We ran DFT (PBEsol) on Fe substituting for Sn in alpha-Sn (Fd-3m) (3.12% Fe) (remark: doubtful) and found that its spin polarization ratio near the Fermi energy is -13.64 % and its net magnetic moment of the simulation cell (spin only) is 3.986 μB.
When In at the Mo position (next to 3 S and 3 Se) in Mo2V2S5Se3 (P1) (1 out of 4) is calculated with r2SCAN+D3(BJ), the spin polarization ratio near the Fermi energy is -4.79 % and the largest atomic spin magnetic moment is 0.935 μB.
When a (0001)-oriented Co3Pd surface (P63/mmc) (film 8.2 angstroms in thickness) is calculated with r2SCAN meta-GGA (remark: doubtful), the spin polarization ratio near the Fermi energy is -61.99 %.
We ran DFT (PBEsol) on Si at the Al position (site 3 of 4) in NiCu3Al2 (P3m1) (6.25% Si-doped) and found that its spin polarization ratio near the Fermi energy is -9.09 % and its largest atomic spin magnetic moment is 0.275 μB.
When CuNi2TeO6 (R3) is calculated with r2SCAN meta-GGA (remark: doubtful: the cell's symmetry or starting geometry may have kept it from a lower structure), the spin polarization ratio near the Fermi energy is -93.62 %.
We ran DFT (PBEsol) on the (10-10) surface of EuCdSn (P63mc) (16.9 Å film) and found that its spin polarization ratio near the Fermi energy is 88.76 % and its largest atomic spin magnetic moment is 6.923 μB.
We ran HSE06 hybrid DFT on a (10-11)-oriented MnPt2Sn4 surface (R-3m) (film 11.1 angstroms in thickness) (remark: doubtful) and found that its spin polarization ratio near the Fermi energy is -3.39 %.
We ran r2SCAN meta-GGA on Mn substituting for Sn in D019 Ti3Sn (P63/mmc) (16.7% Mn) and found that its spin polarization ratio near the Fermi energy is -0.61 %, its net magnetic moment of the simulation cell (spin only) is 3.514 μB and its largest atomic spin magnetic moment is 3.869 μB.
When Zn at the Tl position in DyTl3 (Pm-3m) (1 out of 24) is calculated with DFT (PBEsol), the spin polarization ratio near the Fermi energy is -70.82 % and the largest atomic spin magnetic moment is 4.614 μB.
When Ti at the vanadium position (site 1 of 2) in V3Mo5N8 (P-6m2) (16.7% Ti-doped) is calculated with v2-sregTM, the spin polarization ratio near the Fermi energy is -4.08 %, the net magnetic moment of the simulation cell (spin only) is 1.362 μB and the largest atomic spin magnetic moment is 0.438 μB.
When a neutral Ir-on-Cr antisite defect in Ti2CrIr (P4/mmm) (32-atom simulation cell) is calculated with r2SCAN meta-GGA, the spin polarization ratio near the Fermi energy is -60.71 % and the largest atomic spin magnetic moment is 1.512 μB.
We ran r2SCAN+rVV10 on a neutral vacant Co site in CaCo4P2 (P42/mnm) (28-atom simulation cell) (remark: doubtful) and found that its spin polarization ratio near the Fermi energy is -20.04 % and its largest atomic spin magnetic moment is 1.491 μB.
We ran r2SCAN meta-GGA on a (110)-oriented Sc4CoNi3 surface (P4/mmm) (film 11.0 angstroms in thickness) and found that its spin polarization ratio near the Fermi energy is 6.05 % and its largest atomic spin magnetic moment is 1.435 μB.
When a (111) film of La6In2N (about 12 Å thick (on the ordered crystal's own axes), with Fe for the outermost In) is calculated with DFT (PBEsol), the spin polarization ratio near the Fermi energy is -19.82 % and the largest atomic spin magnetic moment is 2.823 μB.
We ran optPBE-vdW on FeNiSnO4 (Imma) and found that its spin polarization ratio near the Fermi energy is -43.95 % and its largest atomic spin magnetic moment is 3.402 μB.
We ran optB88-vdW on the (001) surface of MnAu2Sn6 (Immm) (14.3 Å film) and found that its spin polarization ratio near the Fermi energy is -25.53 % and its largest atomic spin magnetic moment is 2.611 μB.
When a (100)-oriented Mn2Pt5Zn surface (Pbam) (film 5.4 angstroms in thickness) is calculated with DFT (PBEsol), the spin polarization ratio near the Fermi energy is 29.30 % and the largest atomic spin magnetic moment is 3.957 μB.
When Ti at the Eu position in EuLaI4 (C2/c) (1 out of 4) is calculated with DFT (PBEsol), the spin polarization ratio near the Fermi energy is 58.32 %, the net magnetic moment of the simulation cell (spin only) is 23.67 μB and the largest atomic spin magnetic moment is 6.940 μB.
We ran DFT (PBEsol) on a (111)-oriented Fe3As surface (Pm-3m) (film 4.1 angstroms in thickness) (remark: doubtful) and found that its spin polarization ratio near the Fermi energy is -3.08 % and its MAE (positive for easy axis) is 0.149 meV per atom.
We ran vdW-DF2 on Fe at the Pd position (site 2 of 3) in RhPd3Te6 (R3) (1 out of 12) and found that its spin polarization ratio near the Fermi energy is -4.77 %, its net magnetic moment of the simulation cell (spin only) is 1.121 μB and its largest atomic spin magnetic moment is 1.151 μB.
When a (110)-oriented MnFe2Co surface (Pmm2) (film 5.7 angstroms in thickness) is calculated with r2SCAN meta-GGA (remark: doubtful), the spin polarization ratio near the Fermi energy is -54.76 %.
We ran r2SCAN meta-GGA on Al at the Co position in CoPtO4 (I41md) (1 out of 4) (remark: doubtful) and found that its spin polarization ratio near the Fermi energy is -44.83 %, its net magnetic moment of the simulation cell (spin only) is 3.874 μB and its largest atomic spin magnetic moment is 0.386 μB.
When S at the C position in PuNiC2 (Amm2) (25% S-doped) is calculated with TM, the spin polarization ratio near the Fermi energy is 77.24 %, the net magnetic moment of the simulation cell (spin only) is 9.909 μB and the largest atomic spin magnetic moment is 4.855 μB.
We ran DFT (PBEsol) on the (0001) surface of RhNi3 (P63/mmc) (8.2 Å film) and found that its spin polarization ratio near the Fermi energy is -59.69 % and its largest atomic spin magnetic moment is 0.913 μB.